crystal & space group & theory & remark & energy of mixing from Ba3Mn2O8 and Sr3Mn2O8 in the R-3m structure [meV/atom] \\
\hline
Ba$_2$SrMn$_2$O$_8$ & R$\bar{3}$m & r2SCAN+rVV10 & doubtful: the cell and its end members may not have kept one structure & 14.71 \\